{"compound": "InP", "system": "P on the In site next to C replacing P (PIn–CP), charge -1, C3v symmetry", "method": "HSE06 at r2SCAN's lattice", "P–C bond length at the defect (64-site supercell, single k-point) [Å]": 1.728}